{"compound": "monoclinic RbFePBr", "space_group": "Cc", "system": "uniaxially strained by +1% along [001]", "method": "DFT-PBE", "remark": "doubtful", "N(E) within ~0.2 eV of E_F [states/eV per atom]": 0.697, "strain energy [meV per atom]": 0.606, "tension-positive uniaxial stress [GPa]": 0.668}
{"compound": "hexagonal LaGa₂", "space_group": "P6/mmm", "system": "with the lattice vectors of SrGa₂", "method": "AM05", "N(E) within ~0.2 eV of E_F [states/eV per atom]": 0.594, "Fermi velocity averaged over the Fermi surface [10⁵ m/s]": 4.681}
{"compound": "trigonal ordered In₀.₂₅Ga₀.₇₅Te", "space_group": "P3m1", "method": "DFT (LDA)", "N(E) within ~0.2 eV of E_F [states/eV per atom]": 0.033}
{"compound": "monoclinic Ti₃Cr₂N₅", "space_group": "C2/m", "system": "ε_biax = +0.8% in the (010) plane", "method": "rVV10", "N(E) within ~0.2 eV of E_F [states/eV per atom]": 0.394, "spin polarization P close to the Fermi level [%]": -16.87, "maximum spin magnetic moment on a single atom [μ_B]": 2.151}
{"compound": "CsCl-type SiRu", "system": "with the lattice vectors of AlRu", "method": "DFT-PBEsol", "remark": "doubtful", "N(E) within ~0.2 eV of E_F [states/eV per atom]": 0.124}
{"compound": "W2Co2CuAl3", "space_group": "Pmmm", "system": "at 4 GPa", "method": "DFT-PBE", "N(E) within ~0.2 eV of E_F [states/eV per atom]": 0.758}
{"compound": "trigonal Cu₂AsCl", "space_group": "P3m1", "system": "ε_biax = +1% in the (0001) plane", "method": "DFT-PBE", "N(E) within ~0.2 eV of E_F [states/eV per atom]": 0.402, "Fermi velocity averaged over the Fermi surface [10⁵ m/s]": 4.648}
{"compound": "hexagonal LiRh", "space_group": "P-6m2", "system": "ε_biax = -2% in the (0001) plane", "method": "DFT (LDA)", "remark": "doubtful", "N(E) within ~0.2 eV of E_F [states/eV per atom]": 0.661}
{"compound": "NaCl-type LaSb", "system": "under an applied pressure of 0.5 GPa", "method": "AM05", "N(E) within ~0.2 eV of E_F [states/eV per atom]": 0.159, "Fermi velocity averaged over the Fermi surface [10⁵ m/s]": 5.110}
{"compound": "1T-VTe2", "space_group": "P-3m1", "system": "+2% uniaxial strain along [0001]", "method": "PBE+rVV10L", "N(E) within ~0.2 eV of E_F [states/eV per atom]": 0.675, "Fermi velocity averaged over the Fermi surface [10⁵ m/s]": 3.293, "spin polarization P close to the Fermi level [%]": 0.66, "maximum spin magnetic moment on a single atom [μ_B]": 0.713}
{"compound": "MnPtNi6", "space_group": "P4/mmm", "system": "on the lattice of MnCoNi6", "method": "vdW-DF-C09", "N(E) within ~0.2 eV of E_F [states/eV per atom]": 1.612, "spin polarization P close to the Fermi level [%]": -12.78, "maximum spin magnetic moment on a single atom [μ_B]": 2.732}
{"compound": "monoclinic WTi₃Si₃Ge", "space_group": "Pm", "system": "(001)-plane biaxial strain: +2.4%, cell clamped out of plane", "method": "DFT-PBE", "N(E) within ~0.2 eV of E_F [states/eV per atom]": 0.598, "strain energy [meV per atom]": 14.93, "average in-plane stress (σ_xx + σ_yy)/2 (tensile > 0) [GPa]": 6.211}
{"compound": "cubic Ru₃Ge", "space_group": "Pm-3m", "method": "DFT-PBEsol", "N(E) within ~0.2 eV of E_F [states/eV per atom]": 1.736, "Fermi velocity averaged over the Fermi surface [10⁵ m/s]": 2.495, "spin polarization P close to the Fermi level [%]": -5.04}
{"compound": "SnGeSi", "space_group": "P-3m1", "method": "DFT-PBEsol", "N(E) within ~0.2 eV of E_F [states/eV per atom]": 0.053}
{"compound": "tetragonal SrPbGe₂O₆", "space_group": "P4/mmm", "system": "uniaxial strain ∥ [001]: +2.25%, transverse dimensions constant", "method": "DFT-PBEsol", "N(E) within ~0.2 eV of E_F [states/eV per atom]": 0.016, "strain energy [meV per atom]": 4.670, "tension-positive uniaxial stress [GPa]": 6.036}
{"compound": "Si3C2Sn", "space_group": "P3m1", "system": "at 4 GPa", "method": "r2SCAN+rVV10", "remark": "doubtful: the k-mesh, or the interpolation on it, may be too coarse", "N(E) within ~0.2 eV of E_F [states/eV per atom]": 0.263}
{"compound": "LiFeAs", "space_group": "P4/nmm", "system": "+1.5% uniaxial strain along [001]", "method": "rev-vdW-DF2", "N(E) within ~0.2 eV of E_F [states/eV per atom]": 0.624, "spin polarization P close to the Fermi level [%]": -36.90, "maximum spin magnetic moment on a single atom [μ_B]": 0.327}
{"compound": "hexagonal CuO", "space_group": "P6₃mc", "method": "DFT (LDA)", "N(E) within ~0.2 eV of E_F [states/eV per atom]": 1.042, "Fermi velocity averaged over the Fermi surface [10⁵ m/s]": 2.429, "relative energy E_rel (reference: I4/mmm structure) [meV per atom]": 50.00}
{"compound": "WVTe₄", "system": "freestanding sheet", "method": "DFT-PBEsol", "N(E) within ~0.2 eV of E_F [states/eV per atom]": 0.599, "spin polarization P close to the Fermi level [%]": -18.17, "average in-plane Young's modulus of the sheet [N/m]": 61.08, "maximum spin magnetic moment on a single atom [μ_B]": 0.376}
{"compound": "cubic Mg₄VN₄", "space_group": "P-43m", "method": "r2SCAN+rVV10", "N(E) within ~0.2 eV of E_F [states/eV per atom]": 0.311, "spin polarization P close to the Fermi level [%]": 100, "maximum spin magnetic moment on a single atom [μ_B]": 1.112}
{"compound": "tetragonal VNbO₄", "space_group": "I-4m2", "method": "SCAN", "N(E) within ~0.2 eV of E_F [states/eV per atom]": 0.185, "spin polarization P close to the Fermi level [%]": 77.74, "maximum spin magnetic moment on a single atom [μ_B]": 1.777}
{"compound": "tetragonal Sr₂TiMnO₆", "space_group": "P4/mmm", "method": "TPSS", "remark": "not the ground state; doubtful", "N(E) within ~0.2 eV of E_F [states/eV per atom]": 0.050, "spin polarization P close to the Fermi level [%]": 15.97}
{"compound": "rock-salt TiN", "system": "ε_biax = +2% in the (110) plane", "method": "LAK", "N(E) within ~0.2 eV of E_F [states/eV per atom]": 0.410, "Fermi velocity averaged over the Fermi surface [10⁵ m/s]": 7.251}
{"compound": "orthorhombic Al₄N₃P", "space_group": "Amm2", "method": "vdW-DF-cx", "N(E) within ~0.2 eV of E_F [states/eV per atom]": 0.062}
{"compound": "B2 VFe", "system": "with the lattice vectors of VRu", "method": "WC", "N(E) within ~0.2 eV of E_F [states/eV per atom]": 1.219, "Fermi velocity averaged over the Fermi surface [10⁵ m/s]": 2.951, "spin polarization P close to the Fermi level [%]": 56.90, "maximum spin magnetic moment on a single atom [μ_B]": 1.382, "experiment": "unstrained VFe (CsCl type, ordered, Pm-3m): ordered moment 1.14 μB (for Fe, approximate, derived from sublattice moments of 80% ordered sample)"}
{"compound": "rhombohedral ordered In₀.₄Ga₀.₆P₀.₂Sb₀.₈", "space_group": "R3m", "method": "WC", "remark": "doubtful: the k-mesh, or the interpolation on it, may be too coarse", "N(E) within ~0.2 eV of E_F [states/eV per atom]": 0.080}
{"compound": "rhombohedral HgScF₄", "space_group": "R-3m", "method": "DFT-PBEsol", "N(E) within ~0.2 eV of E_F [states/eV per atom]": 0.157}
{"compound": "trigonal NbWS₃Se", "space_group": "P3m1", "method": "r2SCAN+rVV10+SOC", "N(E) within ~0.2 eV of E_F [states/eV per atom]": 0.442}
{"compound": "monoclinic Hf₂TiNiSi₄", "space_group": "Pm", "system": "under +5.4% shear between [100] and [010]", "method": "DFT-PBEsol", "N(E) within ~0.2 eV of E_F [states/eV per atom]": 0.536, "strain energy [meV per atom]": 11.28, "shearing stress [GPa]": 4.329}
{"compound": "monoclinic ordered PtIrSi₀.₅Ge₁.₅", "space_group": "Pm", "system": "with the lattice vectors of Pt₂Ni₂SiGe₃", "method": "DFT-PBEsol", "N(E) within ~0.2 eV of E_F [states/eV per atom]": 0.152}
{"compound": "orthorhombic NiCu", "space_group": "Pmmn", "system": "ε_biax = +0.75% in the (001) plane", "method": "DFT-PBEsol", "N(E) within ~0.2 eV of E_F [states/eV per atom]": 0.974, "Fermi velocity averaged over the Fermi surface [10⁵ m/s]": 2.322, "spin polarization P close to the Fermi level [%]": -46.13, "maximum spin magnetic moment on a single atom [μ_B]": 0.311, "strain energy [meV per atom]": 0.924, "average in-plane stress (σ_xx + σ_yy)/2 (tensile > 0) [GPa]": 2.240}
{"compound": "orthorhombic Ag₃Sn", "system": "ε_biax = +2.4% in the (001) plane", "method": "DFT-PBEsol", "remark": "doubtful: the k-mesh, or the interpolation on it, may be too coarse", "N(E) within ~0.2 eV of E_F [states/eV per atom]": 0.240}